First-principles data

Q: What does r²SCAN give for a (0001) slab of yttrium palladium boride Y2Pd6B in R-3m (13.9 Å film)?
A: The density of states N(E) averaged over approximately E_F ± 0.2 eV is 0.458 states/eV per atom.

Task: estimate the PBEsol result for a (100) slab of scandium silicide Sc2Si3 in Fdd2 (4.5 Å film).
Answer: density of states N(E) averaged over approximately E_F ± 0.2 eV 0.710 states/eV per atom